Calculated properties

At the ωB97M(2)//PBE0-D3(BJ) level, the gas-phase reaction CH3CHCO → CH2CHCO + H (remark: not checked against measurements) shows a molar reaction enthalpy at 298 K of 378.1 kJ mol⁻¹.

According to r2SCAN+rVV10, an individual ruthenium adatom on a two-monolayer pseudomorphic tantalum film on W(110) (remark: not checked against measurements; the added element's arrangement is assumed) has a lowest hopping diffusion barrier of 0.622 eV.

According to r2SCAN+rVV10//rev-vdW-DF2, *Rh(CH₂CHCH₂)(CO)₂ + *H → *Rh(CO)₂ + *CH₃CHCH₂ on Rh(111) (remark: the same calculation in rev-vdW-DF2 missed its lab check; DFT didn't follow the whole path; the slab's lower magnetic state isn't used) has a reaction barrier referenced to the separately adsorbed reactants of 1.14 eV.

At the optB88-vdW//rev-vdW-DF2 level, Ir(cyclo[C(CH₂)CHCHCHCH])(ads) on iridium (211) (remark: the same calculation in rev-vdW-DF2 missed its lab check) shows an E_form (ref. Ir(s), CH₄(g), H₂(g)) of 4.02 eV.